Fe2AlN3 (P3m1), neutral N vacancy by r2SCAN+rVV10 → net magnetic moment of the vacancy supercell relative to the pristine supercell 1 μB
Mo3(P2O7)2 (P-1), neutral Mo vacancy by r²SCAN → net magnetic moment of the vacancy supercell relative to the pristine supercell 3.69 μB
lithium metavanadate (Pca21), neutral O vacancy by r2SCAN+U → net magnetic moment of the vacancy supercell relative to the pristine supercell 2 μB
half-Heusler HfRhSb, neutral Rh vacancy by r²SCAN → net magnetic moment of the vacancy supercell relative to the pristine supercell 0.00 μB